DFT results

monoclinic MgGeO3(110)/trigonal SrMg2As2(0001) heterointerface
functional: r2SCAN+rVV10 with HSE06 band edges
barrier height for holes going from MgGeO3 to SrMg2As2: -4.09 eV
barrier height for electrons going from SrMg2As2 to MgGeO3: -1.36 eV

cubic NbO(100)/hexagonal LaCu2(10-11) stack
functional: r2SCAN+rVV10
interfacial work of separation: 2.71 J/m^2
shortest nearest-neighbor distance across the interface: 2.16 Å
ΔΦ (NbO relative to LaCu2): 0.216 eV

ψ-Au3In2
functional: r²SCAN
volume: 21.2 Å³ per atom

chalcopyrite BeGeAs2
functional: r²SCAN
calculated band-gap energy: 0.92 eV

Ge(111) contacted by Zr5Ge3
functional: r²SCAN
interfacial energy per unit area (γ_int): 0.836 J/m^2

orthorhombic LaScO3(100)/cubic Si(100) stack, coincidence cell 3
functional: r2SCAN+rVV10
interfacial work of separation: 1.54 J/m^2
shortest nearest-neighbor distance across the interface: 1.70 Å
interface dipole: -1.92 eV

Fm-3m Fe3Si(110) on Pm-3m LaAlO3(110)
functional: r2SCAN+rVV10
shortest nearest-neighbor distance across the interface: 2.11 Å
interface dipole: 1.46 eV

cubic NbC(100)/cubic PbSe(100) stack
functional: r2SCAN+rVV10
remark: this method failed a lab check: work of separation
interfacial work of separation: 0.929 J/m^2

TiAl(101) on KBr(001) (rock salt type)
functional: r2SCAN+rVV10 with HSE06 band edges
n-SBH: 1.46 eV

tetragonal Sr2ZnN2(001)/cubic GaSb(100) heterointerface
functional: r2SCAN+rVV10 with HSE06 band edges
barrier height for holes going from Sr2ZnN2 to GaSb: -0.838 eV
barrier height for electrons going from GaSb to Sr2ZnN2: 0.168 eV

Fm-3m CaS(100) on Cmcm Ta3N5(001)
functional: r2SCAN+rVV10 with HSE06 band edges
barrier height for holes going from CaS to Ta3N5: -0.325 eV
barrier height for electrons going from Ta3N5 to CaS: 0.836 eV

R-3m PdCoO2(0001) on P4/nmm TmOI(001), fit 2
functional: r2SCAN+rVV10
shortest nearest-neighbor distance across the interface: 2.55 Å
interface dipole: 0.878 eV